Calculated properties

Ru(0001) (clean surface), surface Ru atom (bonded to H and 9 Ru; level with the adsorbate-free surface's top heavy atom) beside the adsorbed product of the step Ru(EtCp)2 → Ru(EtCp)* + EtCp*, adsorbate coverage of 0.99 per nm²
functional: r2SCAN+rVV10
remark: the product may have lower forms
bond length Ru-H: 1.92 Å
shortest bond length Ru-Ru: 2.56 Å
longest bond length Ru-Ru: 2.75 Å